crystal & space group & case & method & result \\
\hline
1T-NbSe2 & P-3m1 & +5.4% shear strain between [11-20] and [0001] & GFN1-xTB (tight binding) & density of states within about 0.2 eV of the Fermi level 1.206 states/eV per atom; mean Fermi velocity 2.022 10⁵ m/s; energy relative to the unstrained cell 6.389 meV/atom; shear stress 2.144 GPa \\
NbTa4W & Amm2 & - & PBEsol & calculated band gap 0.00 eV \\